Calculated properties

HSE06@PBE run on Bi1 Br1 Cd1 S2 (100) (C2/m), 13.3 Å thick film finished: calculated energy gap = 1.76 eV
DFT-PBE run on C3 Pb3 Si2, ultrathin sheet finished: a-axis lattice constant = 3.283 angstrom, separation of the outermost nuclei along the surface normal = 12.02 angstrom
DFT-PBE run on CaMg2S3O12 (P63/m) finished: calculated energy gap = 5.65 eV
DFT-PBEsol run on zirconium titanate (100) (Pmn2_1), 7.8 Å thick film finished: nearest-neighbor distance averaged over all atoms = 1.851 angstrom, distance between the top and bottom atomic planes of the slab = 6.215 angstrom, shortest interatomic distance = 1.795 angstrom
DFT-PBEsol run on Mg1 O4 Zn3 (I-42m), neutral Zn monovacancy (V_Zn) (site 2 of 2), 32-atom supercell finished: M_tot per cell = 1.982 μ_B, highest spin moment of any atom = 0.320 μ_B
PBE+D3(BJ) run on As1 I6 Sb1 (R3) finished: one-third of the trace of the high-frequency dielectric tensor = 8.144, directionally averaged long-wavelength refractive index = 2.854
RPBE run on Ge1 O4 Si1 (C222_1), F replacing O (F_O) (site 2 of 2), 1 in every 16 substituted (remark: doubtful: it includes the strain energy of another functional's geometry) finished: substitution energy E_sub = 0.62 eV
HSE06@PBE run on InAl2Sb3 (P3m1), (11-20) surface, 8.9 Å film finished: IP = 5.09 eV
PET-OMat-S (machine-learned potential) run on Sn3SiGe4 (P-43m), Sb substituting for Sn, 1 in 12 finished: substitution energy E_sub = 0.29 eV
DFT-PBEsol run on Ni1 Si1 Ti1 (001) (P4/nmm), 6.2 Å thick film finished: work function Φ = 3.22 eV
DFT-PBEsol run on palladium, film, in (001) orientation,, ca. 14 Å thick, outermost palladium exchanged for platinum finished: electronic density of states near the Fermi level (within about 0.2 eV) = 2.236 states/eV per atom
DFT (LDA) run on C1 N1 Ti4 (100) (I-4m2), 4.2 Å thick film finished: electronic density of states near the Fermi level (within about 0.2 eV) = 0.803 states/eV per atom